Calculated properties

HSE06 run on Mg2GaSbN4 in Pmn2_1, No. 31, Co at the Ga position, 1-in-4 replacement (remark: doubtful: it includes the strain energy of another functional's geometry) finished: substitution energy E_sub = 1.79 eV
BEEF-vdW run on YZnGa2 in P4/mmm, neutral Y interstitial, 32-atom cell finished: electronic density of states near the Fermi level (within about 0.4 eV) = 0.455 states/eV per atom
r2SCAN run on WAl3 in C2/m, No. 12, neutral interstitial H, 32-atom supercell finished: electronic density of states near the Fermi level (within about 0.4 eV) = 0.179 states/eV per atom
r2SCAN run on NiAg2Cu4(11-20) slab in R3m, No. 160, slab thickness = 6.6 Å finished: net magnetization = 0.09 μB per atom
PBEsol run on Sc6IrTe2 in P-62m, No. 189 finished: mean atomic volume = 21.4 Å3/atom
PBEsol run on Au7Ag3Sn2 in P2/m, No. 10, Bi at the Sn position, 1-in-4 replacement finished: electronic density of states near the Fermi level (within about 0.4 eV) = 0.361 states/eV per atom
HSE06 run on ScHfAu4, (010) surface slab, approximately 9 Å in thickness, {100}-oriented in the parent tetragonal frame, silver in place of the outermost gold finished: work function φ = 3.83 eV
LAK run on GaAl2B2N5 in Imm2, No. 44 (remark: doubtful: it includes the strain energy of another functional's geometry) finished: formation enthalpy = -1.02 eV/atom